DFT results

Formula, Case, Theory, Remark, Nuclear quadrupole coupling constant C_Q of ¹⁷O [MHz], EFG asymmetry parameter η
InGaZnO4 in the amorphous phase, "O atom (bonded to 1 In, 1 Ga and 2 Zn; 3.75 Å from the defect) at interstitial H (charge +1; as a hydroxyl; nearest metals Zn at 2.5 Å, In at 2.6 Å, Ga at 3.0 Å, In at 3.0 Å and In at 3.2 Å)", r²SCAN, such values missed their lab check; a learned potential made the glass; includes a lasting rearrangement of the glass, -2.38, 0.57